Computed values

rutile SnO2 (P4_2/mnm), In-F pair (InSn–FO), charge +1, spin 1/2, about Cs symmetry, nucleus: Sn with 5 O at 2.00 to 2.06 Å and 1 F at 2.17 Å, 3.91 Å from the atom with the most spin; r2SCAN on HSE06 geometries (remark: the isotropic part lacks core polarization); isotropic ¹¹⁹Sn hyperfine coupling a: 18.0 MHz; axial ¹¹⁹Sn hyperfine coupling b (A∥ = a + 2b): -0.25 MHz